{"formula": "amorphous HfO2 on monolayer WS2", "case": "O atom (bonded to 1 O at 1.44 Å and 1 Hf at 2.02 Å with an angle of 107°; 0.0 Å from the defect's centre; 2.5 Å into the amorphous HfO2 from the interface) at an O dangling bond (backed by one Hf) (charge +1; 2.5 Å into the amorphous HfO2 from the interface) in a stack", "xc": "r2SCAN ΔSCF on HSE06+D3(BJ) geometries", "remark": "atoms' shifts narrowly missed their lab check; one small model of the interface; atoms move off their sites", "E_B(O 1s, with defect) − E_B(O 1s, same atom without defect) [eV]": 1.58}
{"formula": "elementary step *CH3OH → *CH3O + *H over Sc/Si-terminated ScSi(010) (lattice parameters ordered c < a < b)", "xc": "harmonic transition-state theory on RPBE//rev-vdW-DF2", "log₁₀ of the forward rate constant k_f (s⁻¹) at 200 °C": 8.3, "log₁₀ of the forward rate constant k_f (s⁻¹) at 300 °C": 9.0, "log₁₀ of the forward rate constant k_f (s⁻¹) at 400 °C": 9.5, "log10 of the reverse rate constant in s⁻¹ at 300 °C, per site at unit coverages": -2.6, "log10 γ at 300 °C, γ = reaction probability per gas-surface collision": -3.1}
{"formula": "Mg_4 cluster on β-Si3N4(10-10) with 4.5 NH2 and 4.5 NH groups per nm²", "case": "best structure from the search, no reaction with the substrate", "xc": "PBEsol", "remark": "the same calculation in r2SCAN+rVV10 missed its lab check; may include a change of the surface itself; a cluster changed between flat and heaped in this method; the flat form isn't level", "average adatom–adatom binding energy per atom of the cluster, isolated-adatom reference (positive = attractive) [eV]": 0.54, "E_(N−1) + E_1 − E_N (adsorbed clusters and isolated adatom) [eV]": 1.04, "formation energy per atom with respect to bulk metal [eV]": 0.92, "average binding energy per atom of the supported cluster, free-atom reference (positive = bound) [eV]": 0.80, "energy to split into supported clusters of 2 and 2 atoms [eV]": 1.58}
{"formula": "yttrium in place of an tantalum atom in amorphous Ta40W35Si25", "case": "site average", "xc": "RPBE on r2SCAN geometries", "remark": "not checked against measurements; a learned potential made the glass; only 1 site gave a value; sites were chosen for an easy hop of the host's atom", "dopant–vacancy pair binding energy, adjacent Ta vacancy, positive if attractive [eV]": 1.00, "migration barrier into a neighboring Ta vacancy [eV]": 0.23, "difference in vacancy-mediated diffusion activation energy from Ta self-diffusion, taken as barrier difference less vacancy binding energy [eV]": -2.02}
{"formula": "Si0.5Ge0.5(100)-2×1 with one Cl saturating the dangling bond of each dimer atom", "case": "etch step (*Si)SiCl3 + *Ge-Cl → *Si-*Ge + SiCl4(g), where the two that stay were already bonded before the step (SiCl4 leaving, with a neighbour's Cl; once the site has reacted with 2 HCl), 1.22 nm² cell, at the silicon atom that initially has bonds of 2.04, 2.04 and 2.04 Å to chlorine and 2.38 Å to silicon and loses the 2.38 Å bond", "xc": "RPBE//r2SCAN+rVV10", "remark": "not checked against measurements; includes the strain of a crowded layer; may include the relief of strain in an etched pit; one random arrangement of the alloy", "ΔE to the adsorbed products, before desorption [eV]": -0.55}
{"formula": "titanium diboride", "sg": "P6/mmm, hexagonal", "case": "N at an interstitial site (N_i), another low-energy site, N with 2 B and 3 Ti neighbors, 1.61 Å from the nearest ideal B lattice position", "xc": "PBEsol on rescaled r2SCAN geometries", "remark": "not checked against measurements", "E − E_min, E_min being r2SCAN's most stable N site (2 B neighbours, host B off its ideal sites), without zero-point correction [eV]": -0.12}
{"formula": "monoclinic zirconium(IV) oxide", "case": "F-Ti pair (F_O–Ti_Zr), charge 0, spin 1/2, on the O site with 3 Zr at a mean 2.09 Å, about C1 symmetry, nucleus: Zr with 7 O at 2.06 to 2.29 Å, 3.38 Å from the atom with the most spin", "xc": "PBEsol on HSE06 geometries", "remark": "hardly checked against measurements for such a metal; the isotropic part is numerically unsure by about 3 MHz; the isotropic part lacks core polarization", "⁹¹Zr isotropic hyperfine coupling constant [MHz]": -5.70}
{"formula": "Al(CH3CH(CH2)CH3)3 adsorbed on Al-terminated RuAl(100) precovered with 6.2 CO per nm²", "case": "slab area 1.61 × 10⁻¹⁴ cm² per cell", "xc": "optB88-vdW//rev-vdW-DF2", "remark": "the same calculation in rev-vdW-DF2 missed its lab check on clean surfaces; the layer rearranges into a higher form than its reference, and a lower one may exist; an adsorbed state may be short-lived; it binds differently on the clean surface", "shift in adsorption energy vs. the clean surface (positive if weaker) [eV]": -0.11}
{"formula": "tantalum(III) nitride", "sg": "P-62m, hexagonal", "case": "ε-phase, shear on the (11-20) plane in the [0001] direction, all other stresses relaxed", "xc": "PBEsol", "remark": "the same calculation in r2SCAN missed its lab check", "τ_ideal (true shear stress, first peak) [GPa]": 26.7}
{"formula": "SiCl(CH3)3 + HBr → SiBrCl(CH3)2 + CH4 (gas-phase protonolysis)", "xc": "PW6B95-D3(BJ)//ωB97X-D3(BJ)", "remark": "the same calculation in ωB97M-V missed its lab check on activation energies", "enthalpy barrier at 298 K with respect to the free reactants on the singlet potential energy surface [kJ/mol]": 135.5}
{"formula": "Mg diffusion along the Σ11 (113)[1-10] symmetric tilt grain boundary in fcc Ir", "xc": "PBEsol", "remark": "the same calculation in r2SCAN missed its lab check", "Q ∥ [1-10] (incl. any defect formation) [eV]": 3.00, "Q ∥ [33-2] (incl. any defect formation) [eV]": 4.05, "activation energy difference relative to bulk diffusion, along the easiest direction [eV]": -1.59, "difference between grain-boundary and bulk activation energies plus segregation energy (lowest-barrier direction) [eV]": -1.83}
{"formula": "a shorted capacitor of wurtzite GaN (0001) between NbO2-ended SrNbO3(001) electrodes", "case": "8 cation planes thick, cubic perovskite SrNbO3 strained to fit the film, single domain", "xc": "r2SCAN+rVV10", "remark": "the same calculation in HSE06 missed its lab check; an interface reacted; sensitive to the k-mesh; in GaN, electron barriers came out too high and hole barriers too low", "Schottky barrier for electrons Φ_Bn (P away from the contact) [eV]": 0.69, "conduction-band offset from the electrode Fermi level (P toward the interface) [eV]": 0.89, "hole Schottky barrier height with polarization pointing away from the interface [eV]": 1.63, "p-type Schottky barrier with polarisation pointing towards the interface [eV]": 1.44}
{"formula": "amorphous indium zinc oxide with an atomic In:Zn ratio of 5:1", "case": "17 O atoms (those within 4 Å of the defect) at an O vacancy with one H 2.8 Å away (charge -1; as H on metal; the missing O was bonded to 2 In and 1 Zn; the metals nearest to the vacant site are In at 1.8 Å, Zn at 1.9 Å, In at 2.5 Å, Zn at 2.7 Å and In at 3.6 Å)", "xc": "r²SCAN", "remark": "not checked against measurements; a learned potential made the glass; it may ionize in a larger cell; metals trap two of the electrons, and in HSE06 such forms are almost never as stable as charge +1; without the cell's charged background, about 0.2 eV higher per unit of positive charge", "mean O 1s ΔBE (initial state, same atoms, defective minus defect-free) [eV]": -0.02}
{"formula": "O vacancy with 2 neighboring O replaced by 2 N, near the a-ZrO2/a-Al2O3 interface", "case": "in the amorphous Al2O3, 0.1 Å away from interface 1", "xc": "HSE06", "remark": "one site in one model; a metastable level; the glass itself may hold the carrier; the defect moves or rebonds away from this site; includes a wider rearrangement of the stack; this method missed its lab check", "0/-1 CTL referenced to the VBM of amorphous ZrO2 [eV]": 4.54}
{"formula": "HfZrO4", "sg": "Pc", "case": "Y on Zr's site next to a vacancy of O, on the O site with 1 Hf + 2 Zr neighbours at a mean 2.11 Å, net spin 1 μB at charge 0 and 0 μB at charge -1, in a metastable form at charge -1", "xc": "DD-r2SCAN", "remark": "the pair isn't bound at some charges", "mass-weighted displacement ΔQ between charge states 0 and -1 [amu^½ Å]": 2.31, "maximum displacement of any atom between the q = 0 and q = -1 geometries [Å]": 0.11}
{"formula": "H3O⁺-assisted cleavage of the Si–O bond by H3PO4 in water for the Si(OSiH3)(OH)2-OH cluster model of SiO2", "case": "reactants plus 3 explicit H2O, preformed etchant complex conc. 1 M, associative mechanism", "xc": "ωB97M-V/SMD//B3LYP-D4", "remark": "this method missed its lab check", "Gibbs free energy of the reactant complex relative to the separated reactants at 25 °C [kJ/mol]": 24.7, "free energy of TS1 with respect to the isolated reactants at 25 °C (Si–O formation with 2 H transfers) [kJ/mol]": 67.7, "relative Gibbs energy of intermediate 1 (adduct, 25 °C, separated reactants = 0) [kJ/mol]": 46.6, "Gibbs free energy change from the separated reactants to the second intermediate, an adduct, at 25 °C [kJ/mol]": 48.2, "G(TS2) − G(separated reactants) for the Si–O bond-breaking step at 25 °C [kJ/mol]": 52.9, "Gibbs free energy of the product complex relative to the separated reactants at 25 °C [kJ/mol]": 26.9}
{"formula": "interstitial H in amorphous In-W oxide (In:W = 5:1)", "case": "charge -1, with H bonded to In at 1.92 Å, In at 2.05 Å, and 2.50 Å from the nearest O", "xc": "r²SCAN", "remark": "a learned potential made the glass; this method's wavenumbers just missed their lab check", "highest hydrogen mode frequency, harmonic [cm⁻¹]": 1221, "Bader charge of H [e]": -0.46}
{"formula": "amorphous indium gallium oxide (3:1 In:Ga) with one O replaced by F", "case": "avg. of 4 sites, 2 In + 1 Ga around the defect anion, E_F = E_CBM, vs. ½F2 and ½O2", "xc": "HSE06", "remark": "a learned potential made the glass; not checked against measurements; some sites trap no further electrons", "energy of formation for charge state +1 [eV]": -1.09}
{"formula": "bare (111) face of Cu2O", "case": "surface Cu atom (bonded to O; 1.1 Å below the adsorbate-free surface's top heavy atom; one of 4 alike) beside reacted 1,3-dimethylimidazol-2-ylidene (turned into C5H8N2O (with O from the slab, with no bond to the surface)), coverage = 0.81/nm2", "xc": "r2SCAN+rVV10", "remark": "another termination may be more stable; the surface is metastable, as it has a lower form; includes a rearrangement of the slab; other products may be lower", "Cu–O bond length [Å]": 1.86}
{"formula": "MnCl2(10-14)", "case": "reaction Mn(CF3COO)2* → Mn vacancy + Mn(CF3COO)2(g) at a top Mn atom (originally bonded to 5 Cl), 1.58 nm² cell", "xc": "HSE06-D3(BJ)//r2SCAN+rVV10", "remark": "not checked against measurements", "desorption energy of the volatile etch product [eV]": 2.85}
{"formula": "oxygen vacancy with incorporated sulfur near the interface between amorphous Al2O3 and the amorphous SiO2 beneath it", "case": "in the amorphous Al2O3, 0.6 Å away from interface 1", "xc": "HSE06", "remark": "one site in one model; its depth differs with its charge; this method missed its lab check", "isotropic S-33 hyperfine coupling constant of the atom with the largest spin density, charge state +3 [MHz]": 17.8}
{"formula": "CH3OH* → CH3O* + H* on Mo(110) precovered with 3.6 PF3/nm²", "case": "slab area 1.12 × 10⁻¹⁴ cm² per cell", "xc": "rev-vdW-DF2", "remark": "this method missed its lab check on clean surfaces' barriers", "reaction barrier measured from the adsorbed reactant [eV]": 0.44, "reverse activation barrier from the separately adsorbed products [eV]": 1.84, "transition-state destabilisation relative to the clean surface, both energies referenced to the gas (positive = less stable) [eV]": -0.16}
{"formula": "(-111) HfF4", "case": "ligand transfer F* + HCl → Cl* + HF, which hands Cl to a top Hf atom (originally bonded to 6 F), periodic surface cell, 1.78 nm² in area", "xc": "HSE06-D3(BJ)//r2SCAN+rVV10", "remark": "r2SCAN+rVV10 missed its lab check on barriers; a more strongly bound state lies off this path; the barrier may be largely the molecule's release from another site", "overall activation barrier including product desorption (maximum energy increase from any state to a subsequent one) [eV]": 0.55}
{"formula": "RuCp2 adsorbed on Ge(111), with one H on each top Ge atom", "case": "intact molecule, surface coverage 0.80 nm^-2", "xc": "rev-vdW-DF2//r2SCAN+rVV10", "remark": "not checked against measurements", "electronic adsorption energy ΔE_ads, exothermic negative [eV]": -0.38}